At the r2SCAN+rVV10 with HSE06 band edges level, V_O in C₁₂H₁₂CdCl₂N₂O₂ (space group P-1) (chemical potentials set by the host's decomposition products) shows a formation energy with Fermi level at valence band top (charge 0) of 0.28 eV.